DFT results

Task: estimate the rev-vdW-DF2 result for the band of the antisymmetric Si-C stretch of CH3 bonded to Si (mixed with the skeletal bend at Si bonded to two C, Cl and O; one mode per cell) at the reacting site after the step O-H* + SiMe3Cl → O-SiMe2Cl* + CH4 on a-SiO2 terminated by OH at an areal density of 4.1 nm⁻² (1.5 nm² cell) (remark: one small patch, and a learned potential made the glass; the product may have lower forms).
Answer: mean length of the stretching bonds 1.853 Å